First-principles data

According to HSE06, a neutral F vacancy in FrPbF3 (space group R3c) (30-atom cell) has a calculated maximum bandgap in the neighbourhood of the Fermi energy of 2.111 eV, a calculated occupied-unoccupied gap of 1.055 eV, a total spin magnetic moment of the cell of 1 μ_B and a maximum local spin moment of 0.255 μ_B. Experimentally, undoped In2O3 (cubic, Ia-3) has a band gap of 2.8 eV (direct). At the r²SCAN+rVV10 level, Bi_In (site 1 of 2) in bixbyite diindium trioxide (space group Ia-3, #206) (1 in 16) shows a calculated maximum bandgap in the neighbourhood of the Fermi energy of 1.397 eV and a calculated occupied-unoccupied gap of 1.397 eV. According to HSE06, Al_Sn in Ag2FeS4Sn (space group Fmm2, #42) (1 in 4) has a calculated maximum bandgap in the neighbourhood of the Fermi energy of 0.951 eV, a calculated occupied-unoccupied gap of 0.951 eV, a total spin magnetic moment of the cell of 1 μ_B and a maximum local spin moment of 3.813 μ_B. At the HSE06 level, a neutral Hf-on-Na antisite (site 1 of 2) in Na2GeHfSe4 (space group P2/m) (32-atom cell) shows a calculated maximum bandgap in the neighbourhood of the Fermi energy of 1.218 eV and a calculated occupied-unoccupied gap of 0.000 eV.